Computed values

crystal & case & functional & remark & result \\
\hline
Cu$_2$O(100) with a bridging OH density of 5.6 nm⁻², as a model of the native oxide on Cu & tetrakis(dimethylamido)hafnium adsorbed on a full inhibitor layer of butylphosphonic acid (bound by BuPO3H2 + OH* → PC4H10O3* + H2O; 5.6 per nm²), slab cell with a surface area of 1.43 nm² & r2SCAN+rVV10 & - & smallest adsorbate–inhibitor H–H separation 2.24 Å; precursor Hf height above the top non-hydrogen atom of the undisturbed layer 4.1 Å; Q$_{Bader}$(adsorbate) 0.01 e \\
clean W(110) & (cyclopentadienyl)tris(dimethylamido)hafnium adsorbed on a full inhibitor layer of hexanethiol (bound by HexSH → C6H13S* + ½ H2; 6.1 per nm²), less one molecule per cell,, slab cell with a surface area of 1.48 nm² & r2SCAN+rVV10 & the reference layer relaxed to a lower form & smallest adsorbate–inhibitor H–H separation 2.07 Å; precursor Hf height above the top non-hydrogen atom of the undisturbed layer 2.5 Å; Q$_{Bader}$(adsorbate) 0.01 e \\
clean Ru(0001) & bis(2,4-dimethylpentadienyl)ruthenium adsorbed on a full inhibitor layer of butanethiol (bound by BuSH → C4H9S* + ½ H2; 5.7 per nm²), slab cell with a surface area of 1.57 nm² & r2SCAN+rVV10 & - & smallest adsorbate–inhibitor H–H separation 2.20 Å; precursor Ru height above the top non-hydrogen atom of the undisturbed layer 3.6 Å; Q$_{Bader}$(adsorbate) 0.02 e \\
bare TiN(100) slab & (1-ethyl-1,4-cyclohexadiene)(ethylbenzene)ruthenium adsorbed on a full inhibitor layer of aniline (bound by aniline → C6H6N* + ½ H2; 4.5 per nm²), less one molecule per cell,, slab cell with a surface area of 1.78 nm² & r2SCAN+rVV10 & its electronic state is in doubt & smallest adsorbate–inhibitor H–H separation 2.28 Å; precursor Ru height above the top non-hydrogen atom of the undisturbed layer 2.3 Å; Q$_{Bader}$(adsorbate) 0.01 e \\
clean Co(0001) & bis(ethylcyclopentadienyl)ruthenium adsorbed on a full inhibitor layer of ethanol (bound by EtOH → C2H5O* + ½ H2; 5.4 per nm²), less one molecule per cell,, slab cell with a surface area of 1.47 nm² & r2SCAN+rVV10 & the reference layer relaxed to a lower form & smallest adsorbate–inhibitor H–H separation 2.19 Å; precursor Ru height above the top non-hydrogen atom of the undisturbed layer 2.3 Å; Q$_{Bader}$(adsorbate) -0.01 e \\
a-HfO$_2$ (6.7 OH/nm²) & tetrakis(ethylmethylamido)hafnium adsorbed on a full inhibitor layer of trimethoxy(propyl)silane (bound by Si(nPr)(OMe)3 + H* → SiC5H13O2* + CH4O; 2.5 per nm²), slab cell with a surface area of 1.19 nm² & r2SCAN+rVV10 & one patch of a glass that a learned potential made & smallest adsorbate–inhibitor H–H separation 2.16 Å; precursor Hf height above the top non-hydrogen atom of the undisturbed layer 2.7 Å; Q$_{Bader}$(adsorbate) 0.00 e \\
clean Mo(110) & bis(ethylbenzene)molybdenum adsorbed on a full inhibitor layer of butanal (bound by butanal → C4H7O* + ½ H2; 5.9 per nm²), less one molecule per cell,, slab cell with a surface area of 1.54 nm² & r2SCAN+rVV10 & - & smallest adsorbate–inhibitor H–H separation 2.25 Å; precursor Mo height above the top non-hydrogen atom of the undisturbed layer 2.6 Å; Q$_{Bader}$(adsorbate) 0.07 e \\
a-Al$_2$O$_3$ (7.2 OH/nm²) & tetrakis(dimethylamido)hafnium adsorbed on a full inhibitor layer of acetylacetone (enol) (bound by Hacac + OH* → C5H7O2* + H2O; 3.6 per nm²), less one molecule per cell,, slab cell with a surface area of 1.11 nm² & r2SCAN+rVV10 & one patch of a glass that a learned potential made; the slab has a lower form & smallest adsorbate–inhibitor H–H separation 2.00 Å; precursor Hf height above the top non-hydrogen atom of the undisturbed layer 0.9 Å; Q$_{Bader}$(adsorbate) 0.02 e \\
bare Cu(111) & tetrakis(dimethylamido)hafnium adsorbed on a full inhibitor layer of 1,3-dimethylimidazol-2-ylidene (bound by IMe → C5H7N2* + ½ H2; 3.4 per nm²), less one molecule per cell,, 1.48 nm² cell & r2SCAN+rVV10 & - & smallest adsorbate–inhibitor H–H separation 2.04 Å; precursor Hf height above the top non-hydrogen atom of the undisturbed layer 1.6 Å; Q$_{Bader}$(adsorbate) -0.04 e \\
hydroxylated m-ZrO$_2$($\bar{1}$11) with 4.5 bridging OH/nm² & bis(ethylcyclopentadienyl)ruthenium adsorbed on a full inhibitor layer of (dimethylamino)trimethylsilane (bound by SiMe3(NMe2) + H* → SiC3H9* + C2H7N; 3.0 per nm²), slab cell with a surface area of 1.33 nm² & r2SCAN+rVV10 & - & smallest adsorbate–inhibitor H–H separation 2.29 Å; precursor Ru height above the top non-hydrogen atom of the undisturbed layer 3.2 Å; Q$_{Bader}$(adsorbate) 0.00 e \\
a-SiO$_2$ (4.1 OH/nm²) & bis(ethylcyclopentadienyl)ruthenium adsorbed on a full inhibitor layer of (3-aminopropyl)triethoxysilane (bound by APTES + H* → SiC7H18NO2* + C2H6O; 1.4 per nm²), slab cell with a surface area of 1.45 nm² & r2SCAN+rVV10 & one patch of a glass that a learned potential made; the slab has a lower form & smallest adsorbate–inhibitor H–H separation 2.18 Å; precursor Ru height above the top non-hydrogen atom of the undisturbed layer 1.0 Å; Q$_{Bader}$(adsorbate) 0.01 e \\
amorphous Ta2O5 with 4.7 OH per nm² & tetrakis(dimethylamido)hafnium adsorbed on a full inhibitor layer of acetylacetone (enol) (bound by Hacac + OH* → C5H7O2* + H2O; 3.1 per nm²), 1.27 nm² cell & r2SCAN+rVV10 & one patch of a glass that a learned potential made; the slab has a lower form & smallest adsorbate–inhibitor H–H separation 2.09 Å; precursor Hf height above the top non-hydrogen atom of the undisturbed layer 0.6 Å; Q$_{Bader}$(adsorbate) 0.01 e \\